First-principles data

| Compound | System | Method | Remark | Adsorption energy, negative when adsorption is favourable [eV] |
|---|---|---|---|---|
| OH/GaAs(100)(2×2) with As–S dimer termination | molecular adsorption, coverage 0.78 nm⁻² | rev-vdW-DF2//r2SCAN+rVV10 | not checked against measurements; a self-trapped state could be lower; the gap nearly closes, so it's sensitive to the cell and method; a bond of the surface opens | -2.34 |